Computed values

A neutral In-on-Ag antisite (11-fold site) in LaAg3In2 (P63/mmc) (36-atom cell, from the pure elements) was studied in PBEsol, where its formation energy equals 0.19 eV.
Within HSE06, the (100) surface of CaRh2GaSi (I4mm) (4.1 Å slab) (remark: doubtful: it includes the strain energy of another functional's geometry) is found to have a surface energy of 1.64 J/m2.
Within HSE06, ordered ZrSe1.75S0.25 (R3m) is found to have a volume of 26.1 Å³/atom.
Within MS1, a neutral tellurium vacancy (V(Te)) (next to 1 Ga and 5 In) in In2GaTe2Se (I4mm) (30-atom simulation cell, with respect to the elemental phases) (remark: doubtful: it includes the strain energy of another functional's geometry) is found to have a formation energy of 1.09 eV.